DFT results

At the PBE level, the (010) surface of CoTe2 (Pnnm) (18.6 Å film) (remark: doubtful: it includes the strain energy of another functional's geometry) shows a surface energy of 0.21 J/m².

Experimentally, TaC (phase not stated) has a mean surface energy of 1.29 J/m² (1373 K). According to LDA, cubic TaC(001) (13.4 Å film) has a surface energy of 2.02 J/m².

According to MEAM (force field), hcp Rh(10-11) (10.3 Å film) has a surface energy of 2.75 J/m².

According to PBEsol, trigonal HgCdSTe(11-20) (P3m1, No. 156) (4.4 Å film) has a surface energy of 0.14 J/m².

At the MACE-MPA-0+D3(BJ) (machine-learned potential) level, monoclinic Mg3ZnO4(010) (C2/m, No. 12) (7.6 Å film) shows a surface energy of 2.38 J/m².

At the PET-MAD-S 1.6 (machine-learned potential) level, monoclinic WAs2(110) (C2/m, No. 12) (12.4 Å film) shows a surface energy of 1.19 J/m².

At the SevenNet-0 (machine-learned potential) level, tr6-CaGe2(11-20) (8.0 Å film) shows a surface energy of 0.56 J/m².

At the LAK level, monoclinic MgSiO3(100) (C2/m, No. 12) (18.8 Å film) (remark: doubtful: it includes the strain energy of another functional's geometry) shows a surface energy of 0.38 J/m².

At the PBE+rVV10L level, tetragonal CoNiSi4(101) (P4/mmm, No. 123) (6.2 Å film) (remark: doubtful: it includes the strain energy of another functional's geometry) shows a surface energy of 1.53 J/m².

According to PBEsol, tetragonal Cd2Al5(100) (I4/mmm, No. 139) (5.9 Å film) has a surface energy of 0.79 J/m².

At the r²SCAN level, tetragonal WRuO4(001) (P-421m, No. 113) (5.7 Å film) shows a surface energy of 1.61 J/m².

At the PBE+D3(BJ) level, monoclinic GeSiO4(100) (P21, No. 4) (8.8 Å film) (remark: doubtful: it includes the strain energy of another functional's geometry) shows a surface energy of 0.92 J/m².

According to WC, B11 TiAg(110) (4.1 Å film) (remark: doubtful: it includes the strain energy of another functional's geometry) has a surface energy of 1.73 J/m².

At the rigid-ion Morse (force field) level, the (010) surface of MgZn3O4 (Amm2) (3.9 Å film) (remark: doubtful: the cell's symmetry or starting geometry may have kept it from a lower structure) shows a surface energy of 3.05 J/m².

According to PET-OMat-S (machine-learned potential), the (001) surface of ZrSi2 (Cmcm) (9.1 Å film) has a surface energy of 1.53 J/m².

At the PET-OMat-S (machine-learned potential) level, alpha-Hf(11-20) (8.0 Å film) shows a surface energy of 1.84 J/m².